First-principles data

| compound | symmetry | case | measured | functional | result |
|---|---|---|---|---|---|
| monoclinic Ga2S3 | - | - | density 3.65 g/cm³ (298 K) | r2SCAN+D4 | mass density 3.65 g/cm³; E_compound − E_competing phases -37 meV atom⁻¹ |
| alpha-MoCl4 | - | - | MoCl4 (phase not stated): density 3.192 g/cm³ | r2SCAN+U+rVV10 | mass density 3.20 g/cm³; E_compound − E_competing phases 36 meV atom⁻¹ |
| monoclinic PtAu2Cl4 | No. 12 | - | - | r2SCAN+D4 | mass density 7.21 g/cm³; E_compound − E_competing phases 37 meV atom⁻¹ |
| monoclinic CsAgPtTe2 | No. 10 | - | - | r²SCAN | mass density 6.85 g/cm³; crystal binding energy relative to isolated atoms 3.32 eV atom⁻¹ |
| hexagonal EuMg2 | No. 191 | - | - | GGA-PBE | mass density 3.84 g/cm³; E_compound − E_competing phases 51 meV atom⁻¹; crystal binding energy relative to isolated atoms 1.72 eV atom⁻¹; Fermi-level density of states 1.02 per eV per atom |
| trigonal Cs2CrO4 | No. 164 | - | Cs2CrO4 (phase not stated): density 4.237 g/cm³ (orthorhombic) | GGA-PBE | mass density 3.82 g/cm³; E_compound − E_competing phases 25 meV atom⁻¹; crystal binding energy relative to isolated atoms 4.61 eV atom⁻¹ |
| monoclinic K2Na2Gd4Nb2O13 | No. 15 | - | - | r²SCAN | mass density 5.64 g/cm³; E_compound − E_competing phases -7 meV atom⁻¹; crystal binding energy relative to isolated atoms 6.12 eV atom⁻¹ |
| K2AgCrF6 | Fm-3m | - | - | r2SCAN+U | mass density 3.78 g/cm³; E_compound − E_competing phases 7 meV atom⁻¹ |
| orthorhombic RuRh4Ga2As | No. 55 | - | - | r²SCAN | mass density 10.91 g/cm³; crystal binding energy relative to isolated atoms 5.05 eV atom⁻¹; Fermi-level density of states 0.445 per eV per atom |
| orthorhombic CrTiO4 | No. 31 | - | - | r2SCAN+U | mass density 4.17 g/cm³; E_compound − E_competing phases 86 meV atom⁻¹; Fermi-level density of states 0.08 per eV per atom |
| MnFeB | Fmmm | - | - | r²SCAN | mass density 7.22 g/cm³; E_compound − E_competing phases 91 meV atom⁻¹; crystal binding energy relative to isolated atoms 4.92 eV atom⁻¹; Fermi-level density of states 0.75 per eV per atom |
| monoclinic Cu2As2O7 | No. 12 | - | Cu2As2O7 (monoclinic): density 4.67 g/cm³ | r²SCAN | mass density 4.27 g/cm³; E_compound − E_competing phases 42 meV atom⁻¹; crystal binding energy relative to isolated atoms 4.11 eV atom⁻¹ |
| orthorhombic KBF2(OH)2 | No. 43 | - | - | r2SCAN+rVV10 | mass density 2.29 g/cm³; E_compound − E_competing phases 29 meV atom⁻¹; crystal binding energy relative to isolated atoms 4.68 eV atom⁻¹ |
| orthorhombic CaNH | No. 62 | - | - | GGA-PBE | mass density 2.53 g/cm³; crystal binding energy relative to isolated atoms 3.92 eV atom⁻¹ |
| tetragonal LaOsP | No. 129 | non-spin-polarized | - | GGA-PBE | mass density 8.89 g/cm³; crystal binding energy relative to isolated atoms 6.19 eV atom⁻¹; Fermi-level density of states 0.21 per eV per atom |
| Cu(OCN)2 | C2/m | - | - | r2SCAN+rVV10 | mass density 2.89 g/cm³; E_compound − E_competing phases 207 meV atom⁻¹; crystal binding energy relative to isolated atoms 5.36 eV atom⁻¹ |